formula & system & theory & remark & result \\
\hline
bare TiN(100) & Mo(CO)6 adsorbed on a full inhibitor layer of trimethoxy(propyl)silane (bound by Si(nPr)(OMe)3 → SiC5H13O2* + CH3O*; 1.7 per nm²), less one molecule per cell,, 1.78 nm² cell & transition-state theory on optB88-vdW//r²SCAN+rVV10 & not checked against measurements; the adsorbed precursor has a lower state, perhaps behind a barrier; with estimated vibrations & Arrhenius activation energy of molecular desorption (250 °C) 1.16 eV; log10 of the rate constant of molecular desorption in s⁻¹ (150 °C) 5.1; log10 of the rate constant of molecular desorption in s⁻¹ (250 °C) 7.8; log10 of the rate constant of molecular desorption in s⁻¹ (350 °C) 9.5 \\
bare W(110) & reaction [C6H6N]* + Si(OH)(OtBu)3 → OH* + [C6H6N]Si(OtBu)3* (Si(OH)(OtBu)3 = tris(tert-butoxy)(hydroxy)silane) at a full inhibitor layer of aniline (bound by aniline → C6H6N* + ½ H2; 2.7 per nm²), less one molecule per cell,, 1.48 nm² cell & optB88-vdW//r²SCAN+rVV10 & not checked against measurements & reaction energy (from the separated reactants to the adsorbed products) -0.84 eV \\
a-HfO$_{2}$ with an OH site density of 6.7 sites/nm² & reaction O-H* + LaCp3 → O-La(C5H5)2* + CpH (LaCp3 = tris(cyclopentadienyl)lanthanum) at a full inhibitor layer of butanethiol (bound by BuSH + OH* → C4H9S* + H2O; 3.3 per nm²), less one molecule per cell,, 1.19 nm² supercell, gas pressure 10 Pa & transition-state theory on rev-vdW-DF2//r²SCAN+rVV10 & not checked against measurements; one patch of a glass that a learned potential made; with estimated vibrations & log10 of the net rate per site in s⁻¹, ignoring competing reactions (150 °C) 4.0; log10 of the net rate per site in s⁻¹, ignoring competing reactions (250 °C) 3.5; log10 of the net rate per site in s⁻¹, ignoring competing reactions (350 °C) 2.7 \\
amorphous MoO3 with 4.1 OH per nm² (a model of molybdenum's native oxide), carrying the product of Mo(MeCp)(CO)2(NO) → Mo(MeCp)(CO)(NO)* + CO & reaction Mo(MeCp)(CO)(NO)* + H2 → MoH(CO)(NO)* + MeCpH, 1.46 nm² supercell, gas pressure 10 Pa & transition-state theory on HSE06-D3(BJ)//r²SCAN+rVV10 & not checked against measurements; its electronic state is in doubt; one patch of a glass that a learned potential made; the precursor's own reaction is doubtful & Arrhenius activation energy of desorption of the gaseous product (250 °C) 1.04 eV; log10 of the rate constant of desorption of the gaseous product in s⁻¹ (250 °C) 7.9 \\
bare (0001) face of ruthenium & reaction Ru(EtCp)2 → C14H17Ru* + H* (by C-H scission; Ru(EtCp)2 = bis(ethylcyclopentadienyl)ruthenium) at a full inhibitor layer of phenol (bound by phenol → C6H5O* + ½ H2; 2.5 per nm²), less one molecule per cell,, 1.57 nm² supercell, gas pressure 10 Pa & transition-state theory on r²SCAN+rVV10 & not checked against measurements; an unconfirmed saddle; assumes that the H is carried off; with estimated vibrations & log10 of the net rate per site in s⁻¹, ignoring competing reactions (150 °C) 4.0; log10 of the net rate per site in s⁻¹, ignoring competing reactions (250 °C) 3.3; log10 of the net rate per site in s⁻¹, ignoring competing reactions (350 °C) 2.6 \\
amorphous Al2O3 with 7.2 F per nm² & reaction F* + Hf(MeCp)2Me(OMe) → OMe* + Hf(MeCp)2MeF (Hf(MeCp)2Me(OMe) = methoxo(methyl)bis(methylcyclopentadienyl)hafnium), 2.22 nm² cell, gas at 10 Pa & transition-state theory on ωB97M-V//r²SCAN+rVV10 & r2SCAN+rVV10 missed its lab check on sticking probabilities; a higher saddle may lie on the way; one patch of a glass that a learned potential made; the slab has a lower form & log10 of the net rate per site in s⁻¹, ignoring competing reactions (150 °C) -5.1; log10 of the net rate per site in s⁻¹, ignoring competing reactions (250 °C) -0.3; log10 of the net rate per site in s⁻¹, ignoring competing reactions (350 °C) 2.2; log10 of the net rate per site in s⁻¹, ignoring competing reactions (450 °C) 2.5 \\
amorphous SiO$_{2}$ dried to 1.4 free OH per nm², with strained Si atoms exposed & reaction Ru(EtCp)2 → RuC14H17* + H* (Ru(EtCp)2 = bis(ethylcyclopentadienyl)ruthenium) at a full inhibitor layer of aniline (bound by aniline → C6H6N* + H*; 1.4 per nm²), less one molecule per cell,, 1.45 nm² supercell, gas pressure 10 Pa & transition-state theory on rev-vdW-DF2//r²SCAN+rVV10 & not checked against measurements; an unconfirmed saddle; crowded by its periodic images; one patch of a glass that a learned potential made; the slab has a lower form; with estimated vibrations & log10 of the net rate per site in s⁻¹, ignoring competing reactions (150 °C) -0.3; log10 of the net rate per site in s⁻¹, ignoring competing reactions (250 °C) -0.9; log10 of the net rate per site in s⁻¹, ignoring competing reactions (350 °C) -1.6 \\
bare (111) face of copper & reaction Hf(NMe2)4 → C8H23HfN4* + H* (by C-H scission; Hf(NMe2)4 = tetrakis(dimethylamido)hafnium) at a full inhibitor layer of octylphosphonic acid (bound by OctPO3H2 → PC8H18O3* + ½ H2; 5.4 per nm²), 1.48 nm² supercell, gas pressure 10 Pa & transition-state theory on r²SCAN+rVV10 & not checked against measurements; a structure isn't fully relaxed; a surface atom is drawn up, over an unknown barrier; from a constrained structure, not a true saddle; its electronic state is in doubt; the final products' energy is unknown; the inhibitors move aside, over an unknown barrier; with estimated vibrations & log10 of the net rate per site in s⁻¹, ignoring competing reactions (150 °C) -65.8; log10 of the net rate per site in s⁻¹, ignoring competing reactions (250 °C) -54.3; log10 of the net rate per site in s⁻¹, ignoring competing reactions (350 °C) -46.4 \\